Task: estimate the GGA-PBEsol result for an isolated sheet of SnGeC$_{2}$.
Answer: valence band maximum below the vacuum level 4.75 eV

Q: What does GGA-PBE give for CsRbAu$_{2}$Se$_{2}$ (Amm2) (remark: without LO-TO splitting)?
A: The highest optical phonon frequency at Γ is 221 cm⁻¹.

Task: estimate the r²SCAN result for Ta$_{5}$Nb (P2/m).
Answer: unit-cell edge length a 2.859 Å, unit-cell edge length b 4.675 Å, lattice parameter c 8.119 Å, ρ 15.27 g cm⁻³, average nearest-neighbor distance 2.849 Å and average distance between Nb and its 8 nearest neighbours 2.853 Å

Q: What does PET-OMat-S (machine-learned potential) give for a substitutional arsenic impurity at the bismuth site ($\mathrm{As_{Bi}}$) (site 1 of 2) in Bi$_{3}$Se$_{4}$ (R$\bar{3}$m) (1-in-12 replacement) (remark: doubtful: it includes the strain energy of another functional's geometry)?
A: The substitutional energy is 0.79 eV.

Q: What does GGA-PBEsol give for a PbCdTe$_{2}$(10$\bar{1}$0) slab (R$\bar{3}$m) (7.8-Å-thick slab) (remark: doubtful: it includes the strain energy of another functional's geometry)?
A: The surface energy γ is 0.35 J/m^2.

Q: What does SevenNet-0 (machine-learned potential) give for Ti$_{2}$InN$_{3}$ (P$\bar{3}$m1)?
A: The Hill-averaged shear modulus G$_{H}$ is 89.20 GPa, the aggregate Young's modulus Y (VRH) is 240.0 GPa, the elastic stiffness c11 is 370.9 GPa, the elastic stiffness c12 is 173.1 GPa, the elastic stiffness c13 is 218.4 GPa and the elastic stiffness c33 is 371.9 GPa.

Task: estimate the GGA-PBEsol result for Nb$_{2}$C (P$\bar{3}$m1).
Answer: N(E) within ~0.2 eV of E$_{F}$ 0.470 states/eV per atom and average electron speed at the Fermi level 2.972 10⁵ m/s

Q: What does GGA-PBE give for Zn$_{4}$S$_{3}$O (P$\bar{4}$3m)?
A: The K$_{0}$ is 80 GPa.

Task: estimate the MACE-MPA-0 (machine-learned potential) result for Cd$_{2}$SSe (R3m).
Answer: volume per atom 28.2 Å3/atom

Q: What does PET-OMAD-S (machine-learned potential) give for the (11-20) surface of SrSi2 (P-3m1) (4.0 Å film)?
A: The surface energy γ is 0.78 J/m^2.

Task: estimate the GGA-PBE result for a CuTiSn(10$\bar{1}$0) slab (P6$_{3}$mc) (15.3-Å-thick slab).
Answer: N(E) within ~0.2 eV of E$_{F}$ 0.709 states/eV per atom

Q: What does r²SCAN give for a WMoGe$_{2}$Si$_{2}$(100) slab (Cmmm) (4.7-Å-thick slab) (remark: doubtful: it includes the strain energy of another functional's geometry)?
A: The surface energy γ is 1.93 J/m^2.

Task: estimate the revPBE+D3(BJ) result for an isolated sheet of Ga$_{2}$TeSe (R3m) (2-layer slab) (remark: doubtful).
Answer: electron affinity 3.69 eV

Q: What does GGA-PBEsol give for a neutral Se vacancy in a sheet of GaSe (under +2% of biaxial strain in its plane, 36-atom cell)?
A: The valence band maximum below the vacuum level is 5.45 eV.

Task: estimate the GGA-PBE result for Al substituting for Ga (3-fold site) in LuCoGa5 (P4/mmm) (1 in 20).
Answer: substitutional energy -0.09 eV

Task: estimate the DFT-LDA result for Rh2CoNiTi3Al (Amm2).
Answer: N(E) within ~0.4 eV of E$_{F}$ 1.093 states/eV per atom and spin polarisation near the Fermi level 1.85 %